Simulation summary

1. rutile CrO2 (P42/mnm), +1.5% uniaxial strain along [001], other dimensions held: DFT-PBEsol magnetization M 0.7 μB/atom [measured: unstrained CrO2 (rutile, P42/mnm): saturation moment per atom = 0.67 μB (magnetization)]
2. CoCuCr4O8 (F-43m): RPBE (remark: not the ground state) magnetization M 1.0 μB/atom
3. YCoS3 (Pm-3m): DFT-PBEsol (remark: doubtful) magnetization M 0.1 μB/atom
4. Lu4Fe13C4 (Cmmm): DFT-PBE magnetization M 1.1 μB/atom
5. Ge2VO4 (P42/mbc): DFT-r2SCAN magnetization M 0.0 μB/atom
6. TaMn2 (P63/mmc): DFT (LDA) magnetization M 0.0 μB/atom
7. CrS (chromium(II) sulfide) (P63/mmc): DFT-HSE06 magnetization M 0.0 μB/atom
8. β-iron monoboride (Pnma), -1% (001) biaxial strain: revPBE magnetization M 0.6 μB/atom [measured: unstrained FeB (FeB type, Pnma): saturation moment per atom = 0.56 μB (bulk magnetic measurements)]
9. GdLaBr6, freestanding sheet: DFT-r2SCAN magnetization M 0.9 μB/atom
10. BiVSe4 (P2/m): PBE+D3(BJ) magnetization M 0.1 μB/atom
11. Sr2TiMnO6 (Fm-3m): DFT (LDA) (remark: not the ground state) magnetization M 0.3 μB/atom
12. La2CrNiO6 (Fm-3m): DFT (LDA) magnetization M 0.4 μB/atom